Computed values

1. cubic Y2O3, Bi_Y defect, q = -1, S = 1/2, 6-fold coordinated Y site with a mean O–Y distance of 2.28 Å, approximate C3 symmetry: PBEsol on HSE06 geometries (remark: this charge is never the stable one) integrated spin density summed over all Bi sites 0.41 electrons, integrated spin density summed over all O sites 0.46 electrons, integrated spin density summed over all Y sites 0.13 electrons
2. α-Ge, Bi_Ge–v_Ge complex, experimental lattice parameters, q = -2, S = 1/2, approximately Cs symmetry: DD-PBE0 on HSE06 geometries (remark: probably depends on the cell's size; sensitive to the k-mesh) integrated spin density summed over all Bi sites 0.01 electrons, integrated spin density summed over all Ge sites 0.99 electrons